{"formula": "bilayer of GaSe-type GaInS2 (S-Ga-In-S from the bottom) on GaSe-type GaInS2 (S-In-Ga-S from the bottom) sliding from AbbA BaaB to AbbA CbbC stacking", "case": "atomic planes listed from the bottom, A/B/C for anions and a/b/c for cations", "xc": "r2SCAN+rVV10", "remark": "not checked against measurements; the shear stress is rough", "peak interlayer shear stress (out of AbbA BaaB stacking) [MPa]": 330}